Computed values

When tetragonal BaPd3Sn (space group No. 107) is calculated with r2SCAN+rVV10, the B0 is 86 GPa.